Simulation summary

Formula, Space group, Theory, Formation energy [eV per atom]
cubic Fr2NaCuF6 (francium sodium copper fluoride), #225, DFT-r2SCAN, -2.52
Sr3PdGa2, Pnma, DFT-r2SCAN, -0.50